DFT (r2SCAN) run on Gd-Pd-Al compound GdPdAl (Pnma) finished: largest atomic moment = 7.11 μB, magnetisation = 0.00 T, size of the spin polarisation at Fermi level = 0.00 %, lead of parallel spins over the best other order = -9 meV per magnetic atom
HSE06, as a correction to r2SCAN+rVV10 run on erbium copper tin sulfide (Er₃CuSnS₇) (P6₃), (10-10) surface plane (remark: 4f levels left out) finished: ionisation energy by HSE06 at the most stable face = 6.21 eV, electron affinity by HSE06 = 3.71 eV
hybrid DFT (HSE06) run on Li2SiTe3 (Cc) finished: calculated least direct gap = 2.50 eV, calculated band gap with spin-orbit coupling = 2.07 eV, density = 3.97 g/cm³, energy above competing phases = 11 meV/atom
r2SCAN+rVV10 run on Al1 Bi1 O6 Te1 (P-31c) finished: energy of formation = -1.90 eV per atom
DFT (r2SCAN) run on Ti-Ta-Nb compound TiTa₂Nb₂ (C2/m) finished: density = 11.09 g/cm³, energy above competing phases = 29 meV/atom, cohesive energy = 6.67 eV/atom, states at Fermi level = 1.55 per eV per atom
DFT (r2SCAN) run on Sm-Cu-Tl compound Sm₂Cu₂Tl (Cmmm) finished: volume = 22.4 Å³ per atom
the study of a defect (r2SCAN, against HSE06's band edges) run on Cd1 Cu2 Ge1 S3 Te1 (Cm), P_S finished: defect's formation energy in mid-gap, under the growth that favours it = 0.91 eV
r2SCAN+rVV10 run on Th-Ag-Zn compound Th₂AgZn₃ (Pmm2) finished: calculated band gap = 0.00 eV
DFT (PBEsol) run on Ti-Rh-Al compound Ti₂Rh₅Al (Pbam), isolated Mn solute atom finished: heat of solution of Mn = 0.17 eV, heat of solution of Mn at saturation = 0.18 eV, change of volume by one atom of Mn = -0.2 Å³
DFT (r2SCAN) run on potassium cadmium oxide (K₂CdO₂) (Pbcn), Va_Cd× finished: change of the net moment by a vacancy = 2 μB
r2SCANh run on Mg8Cd8O15Se (P1) finished: net moment = 0.00 μB per atom
DFT (r2SCAN) run on Cu1 Ga1 S1 Se1 (I2₁2₁2₁) finished: energy of the cheapest swap of two unlike atoms = 1.08 eV